DFT results

DFT (r2SCAN) predicts that the (130) facet of orthorhombic Cd$_2$RhSr (space group Cmcm, orthorhombic) has a surface energy of 0.79 J/m².
DFT (PBEsol) predicts that the (111) surface of BaSrNbSiO6 (space group F-43m) has a surface energy of 0.52 J/m².
DFT (r2SCAN) predicts that a (0001) slab of PbTi3N2 (lead titanium nitride) (space group P6_3/mmc) has a surface energy of 0.76 J/m².
DFT (r2SCAN) gives the (10$\bar{1}$0) facet of rhombohedral TiBaO$_3$ (space group R3m, rhombohedral) a surface energy of 1.00 J/m².
DFT (r2SCAN) predicts that the (11-1) surface of Ru2O5 (space group C2/c) has a surface energy of 1.11 J/m².
DFT (r2SCAN) predicts that the (30$\bar{3}$1) facet of hexagonal AlSc$_3$ (space group P6$_3$/mmc, hexagonal) has a surface energy of 1.36 J/m².
r2SCAN+rVV10 gives the (10$\bar{1}$1) facet of rhombohedral GeAs$_2$S$_6$ (space group R3, rhombohedral) a surface energy of 0.30 J/m².
DFT (r2SCAN) predicts that the (100) surface of ScFe2Si2 (space group Pbcm) (remark: may be polar) has a surface energy of 2.27 J/m².
r2SCAN+rVV10 gives the (211) facet of tetragonal AlInZnSe$_4$ (space group I$\bar{4}$, tetragonal) a surface energy of 0.70 J/m².
DFT (r2SCAN) gives the (112) surface of BaNb2O6 (space group C2221) a surface energy of 1.00 J/m².
r2SCAN+rVV10 predicts that the (201) facet of orthorhombic Sb$_2$Se$_2$S (space group Pnma, orthorhombic) has a surface energy of 0.30 J/m².
r2SCAN+rVV10 predicts that the (112) facet of tetragonal Sn$_2$BeMgAs$_4$ (space group I$\bar{4}$, tetragonal) (remark: may be polar) has a surface energy of 0.96 J/m².
DFT (r2SCAN) gives the (100) facet of cubic Mg$_3$NF$_3$ (space group Pm$\bar{3}$m, cubic) a surface energy of 0.90 J/m².
DFT (r2SCAN) gives the (112) surface of YPd5As (space group P4/mmm) a surface energy of 1.29 J/m².
DFT (r2SCAN) gives the (201) facet of monoclinic Ni$_3$YSi$_2$ (space group C2/m, monoclinic) a surface energy of 2.00 J/m².
When Si (Fd-3m) is measured, the surface energy is 1.23 J/m² ({111} implied). DFT (r2SCAN) predicts that the (11-20) surface of hexagonal diamond Si (space group P63/mmc) has a surface energy of 1.45 J/m².
r2SCAN+rVV10 gives the (11$\bar{1}$) facet of monoclinic Ga$_3$LaCaS$_7$ (space group P2$_1$, monoclinic) a surface energy of 0.63 J/m².
DFT (r2SCAN) predicts that the (100) facet of cubic Sc$_4$C$_3$ (space group I$\bar{4}$3d, cubic) (remark: may be polar) has a surface energy of 2.13 J/m².
DFT (r2SCAN) predicts that the (24-1) surface of Sc6Zr2N (space group C2/c) has a surface energy of 1.40 J/m².
r2SCAN+rVV10 predicts that the (210) facet of orthorhombic SnGa$_2$MgN$_4$ (space group Pmn2$_1$, orthorhombic) has a surface energy of 1.92 J/m².
DFT (r2SCAN) predicts that the (112) facet of tetragonal PbBe$_2$SiAs$_4$ (space group I$\bar{4}$, tetragonal) has a surface energy of 0.82 J/m².
DFT (r2SCAN) predicts that the (201) facet of orthorhombic RuY$_3$Ge$_2$ (space group Pnma, orthorhombic) has a surface energy of 1.17 J/m².
r2SCAN+D4 gives the (0001) facet of trigonal Sb$_2$Si$_2$Te$_5$ (space group P$\bar{3}$m1, trigonal) a surface energy of 0.14 J/m².
DFT (r2SCAN) predicts that the (11$\bar{2}$0) facet of hexagonal NbBaS$_3$ (space group P6$_3$/mmc, hexagonal) has a surface energy of 0.35 J/m².